First-principles data

Compound & Space group & Theory & Remark & RhNi$_4$–RhPt$_4$ mixing energy (I4/m endmembers as reference) [meV atom⁻¹] \\
\hline
RhNi2Pt2 & C2/m & r2SCAN & doubtful & -61.55 \\